DFT results

Crystal; Case; Theory; Remark; Result
substrate-free Hf0.5Zr0.5O2 film 5 cation layers thick, cut parallel to the (111) plane of the non-polar Pbcn crystal; indexed on a 4.9 × 5.7 × 5.2 Å cell, Hf and Zr in alternate planes, with 1 HF taken up on each face per 48 Å² cell; LDA on r2SCAN+rVV10 geometries; "not checked against measurements; it may have no barrier to the lower form; sensitive to the arrangement of H; only metastable"; size of the vacuum-level shift from one face to the other 0.08 eV
freestanding (210)-oriented brookite (Pbca) TiO2 film 4 cation layers thick; indexed on a 9.2 × 5.4 × 5.1 Å cell, with 7 H2O taken up on each face per 73 Å² cell; r2SCAN+rVV10; "not checked against measurements; some molecules are loosely bound and turn easily; sensitive to the arrangement of H"; "size of the vacuum-level shift from one face to the other 0.02 eV; IP − IP_bare (each from the bulk valence band edge and averaged over both faces) -0.77 eV"